Crystal; Symmetry; Functional; Shear modulus [GPa]; Young's modulus [GPa]
zirconium nickel phosphide (ZrNi₄P₂); P4₂/mnm, No. 136; r2SCAN; 91; 238